1. ZrIrRhIn (I-4m2): r2SCAN meta-GGA cell parameter a 4.354 Å, length of lattice vector c 7.169 Å
2. TiNbMoGa (P4mm): r2SCAN meta-GGA cell parameter a 3.276 Å, length of lattice vector c 6.018 Å
3. BeZn3Te4 (P-43m), I on the Te site, 1/16 substitution: r2SCAN meta-GGA cell parameter a 6.034 Å, average nearest-neighbor distance at the 4-coordinate dopant site 2.830 Å, volume change per atom 1.657 %
4. Fe4Ge (I4/m): DFT (PBEsol) cell parameter a 6.185 Å, length of lattice vector c 2.958 Å, density 8.688 g/cm³, average distance from each atom to its closest neighbor 2.437 Å, minimum distance between any two atoms 2.426 Å